DFT results

According to GGA-PBE, CsLuScCAs (space group #99) (1/1 SL) (remark: doubtful: it includes the strain energy of another functional's geometry) has a formation energy of -0.4 eV per atom.
At the r²SCAN+rVV10 level, a sheet of CdF2 (remark: doubtful: it includes the strain energy of another functional's geometry) shows a formation energy of -2.3 eV per atom.
At the GGA-PBEsol level, FeMnPdNi (space group #47) shows a formation energy of 0.0 eV per atom.
According to MACE-MPA-0 (machine-learned potential), ScLuO3 (space group #156) has a formation energy of -3.7 eV per atom.
According to GGA-PBE, a sheet of HfSTe (remark: doubtful: it includes the strain energy of another functional's geometry) has a formation energy of -1.1 eV per atom.
According to GGA-PBE, Pd4BiAs2PBr4 (space group P1) (1 + 1 superlattice) has a formation energy of -0.2 eV per atom.
According to GGA-PBE, TaNbCS (space group #44) has a formation energy of -0.7 eV per atom.
According to LAK, AgCuSn (space group #139) (remark: doubtful: it includes the strain energy of another functional's geometry) has a formation energy of 0.2 eV per atom.
At the AM05 level, BaAl4 (space group I4/mmm) (remark: doubtful: it includes the strain energy of another functional's geometry) shows a formation energy of -0.2 eV per atom. As measured, it has a formation enthalpy of -28 kcal/mol, or -0.243 eV/atom (298 K).
At the LDA level, NbN (space group #109) (remark: doubtful: it includes the strain energy of another functional's geometry) shows a formation energy of -1.7 eV per atom. Experiment gives NbN (phase not stated) a formation enthalpy of -59 kcal/mol (298 K).
At the PET-MAD-S 1.6 (machine-learned potential) level, TiSeTe (space group #156) shows a formation energy of -1.1 eV per atom.
At the PET-MAD-S 1.6 (machine-learned potential) level, MgZnCd2Te4 (space group #115) (1/1 SL) shows a formation energy of -0.7 eV per atom.
At the PET-OMat-S (machine-learned potential) level, a two-dimensional crystal of ordered PtS0.5Te0.5 (remark: doubtful: it includes the strain energy of another functional's geometry) shows a formation energy of -0.2 eV per atom.
At the PET-MAD-S 1.6 (machine-learned potential) level, GaAlSb2 (space group Cm) shows a formation energy of -0.2 eV per atom.
At the r²SCAN level, WFe2Al (space group #225) (remark: doubtful: it includes the strain energy of another functional's geometry) shows a formation energy of 0.0 eV per atom.
At the revPBE+D3 level, hexagonal Na3P (remark: doubtful: it includes the strain energy of another functional's geometry) shows a formation energy of -0.4 eV per atom. As measured, Na3P (P63/mmc) has a formation enthalpy of -32 kcal/mol (Na3As type).